First-principles data

Compound; Space group; System; Theory; Result; expt.
rhombohedral Ba4CrMo2O12 (barium chromium molybdenum oxide); R-3m, #166; -; PBE+U; E_form -2.69 eV/atom; -
NbWHf2O8; Cm; -; PBEsol; theoretical energy band gap 0.00 eV; -
trigonal Ta2WC3 (tantalum tungsten carbide); P-3m1, #164; -; WC; DOS within ~0.2 eV of E_F 0.369 states/eV per atom; -
rutile magnesium difluoride; P42/mnm, #136; +3% (001) biaxial strain; PBE; "lowest Γ-point phonon frequency excluding acoustic modes (imaginary reported as negative) 105.8 1/cm; average high-frequency dielectric constant 1.959"; unstrained MgF2 (rutile, P42/mnm): electronic permittivity 1.9